DFT results

bare amorphous InGaZnO4, etch step (*Cl)2(*OH)3InCl → the surface without it + InCl3(g) (InCl3 leaving; once the site has reacted with 3 HCl), 1.16 nm² cell by rev-vdW-DF2//r2SCAN+rVV10 (remark: not checked against measurements; one patch of a glass that a learned potential made) => reaction energy (to the separated products) 1.79 eV
amorphous SiO2 surface with a Si-CH3 density of 4.1 nm⁻², (cyclopentadienyl)tris(dimethylamido)hafnium adsorbed, 1.45 nm² cell by HSE06-D3(BJ)//r2SCAN+rVV10 (remark: not checked against measurements; one patch of a glass that a learned potential made; the slab may have a lower form) => molecular adsorption energy (negative if bound) -0.90 eV
gaseous WCl3Br2, name: dibromotrichlorotungsten by binary-encounter-Bethe (BEB) theory on Hartree-Fock orbitals with an ωB97M-V threshold (remark: not checked against measurements; its ionization threshold is unsure; Hartree-Fock's electronic state may differ from DFT's) => total electron-impact ionization cross section at 10 eV 0.0972 Å², total electron-impact ionization cross section at 12 eV 0.356 Å², total electron-impact ionization cross section at 15 eV 2.49 Å², total electron-impact ionization cross section at 20 eV 7.62 Å², total electron-impact ionization cross section at 30 eV 14.2 Å², total electron-impact ionization cross section at 50 eV 19.3 Å²
bare p(2x2) Si(100) slab with buckled Si–Si dimers, band of the N-C stretch of CH3 bonded to N (mixed with the rock of CH3 bonded to C; the lower in wavenumber of 2 such; 2 modes per cell) at the reacting site after the step Hf(NEtMe)4 → Hf(NEtMe)3* + NEtMe*, 1.2 nm² cell by DFT-PBEsol (remark: not checked against measurements; the product may have lower forms) => infrared intensity (per cell, field normal to the surface) 8.0 km/mol
4H-SiC(0001) slab with every top-layer silicon atom terminated by one hydrogen atom, reaction Mo(CO)6 → Mo(CO)5* + CO, 0.98 nm² cell, gas at 10 Pa by transition-state theory on r2SCAN+rVV10 (remark: not checked against measurements; on the hexagonally stacked one of this polytype's two terraces) => Arrhenius activation energy of desorption of the gaseous product (250 °C) 0.06 eV, log10 of the prefactor of desorption of the gaseous product in s⁻¹ (250 °C) 13.5, log10 of the rate constant of desorption of the gaseous product in s⁻¹ (250 °C) 13.0
elementary step acacH* → acac* + H* on the (10-11) surface of ruthenium, Hacac: acetylacetone (enol), acac: acetylacetonate by r2SCAN+rVV10//rev-vdW-DF2 (remark: not checked against measurements) => reaction energy (each species adsorbed separately) -1.02 eV
Mo [Im-3m, No. 229], pair of substitutional titanium (replacing molybdenum) and interstitial oxygen atoms, 108-site supercell, 1.94 Å apart, sharing 2 host neighbours, O beside 3 Mo by DFT-r2SCAN => change in the relaxation volume on pairing 0.1 Å³, largest displacement of a host atom 0.33 Å, Bader charge of Ti 1.30 e, shortest Ti-Mo distance 2.73 Å, displacement of Ti off the lattice site 0.03 Å, Bader charge of O -1.28 e
W [Im-3m], free-standing 0.86 nm diameter [111] nanowire, 10 atoms per repeat, 300 K, current along the wire by RPBE on rescaled r2SCAN geometries (remark: not checked against measurements) => ballistic conductance (Fermi level shifted by -0.2 eV) 9.37 G₀, ballistic conductance (Fermi level shifted by -0.1 eV) 9.34 G₀, ballistic conductance (Fermi level shifted by +0.1 eV) 12.0 G₀, ballistic conductance (Fermi level shifted by +0.2 eV) 12.3 G₀